First-principles data

compound, space group, case, theory, remark, wavenumber of the lowest-lying optical phonon at the Brillouin zone centre (negative if imaginary) [1/cm]
Al1 Cd1 In1 O4, "R3m, no. 160", under 7.5 GPa pressure, PET-OMat-S (machine-learned potential), -, 67.32
Y3Sc4AlN8, Pmmm, -, PET-OMat-S (machine-learned potential), -, 67.82
hcp Hf, "P6_3/mmc, no. 194", "biaxial ε∥ = +0.75%, (10-10) plane", PET-OMAD-S (machine-learned potential), -, 74.24
2H-SiC, -, "biaxial ε∥ = +0.75%, (0001) plane", PBE, -, 266.5
YAlN2, P3m1, -, PET-OMat-S (machine-learned potential), -, 170.8
I1 Mg1 Sc1 Se2, "I-4m2, no. 119", under 6 GPa pressure, PBEsol, -, -29.68
WS3, Pm-3m, +3% biaxial strain in the (001) plane, optB88-vdW, doubtful, -112.7
In2Ga3As5, R3m, -, PET-OMat-S (machine-learned potential), -, 34.79